Calculated properties

According to PBEsol on HSE06 geometries, a C–S defect pair (C_O–S_O) in beta-Ga2O3 (charge +1, spin 1/2, on the O site with 3 Ga at a mean 1.91 Å and the O site with 3 Ga at a mean 1.91 Å, about C1 symmetry, nucleus: Ga with 3 O at 1.80 to 1.82 Å and 1 S at 2.23 Å, 3.14 Å from the atom with the most spin) (remark: this charge is never the stable one; the isotropic part lacks core polarization) has a gallium-69 contact hyperfine constant of 37.4 MHz and an axial hyperfine coupling constant b of ⁶⁹Ga (with A∥ = a + 2b) of 3.38 MHz.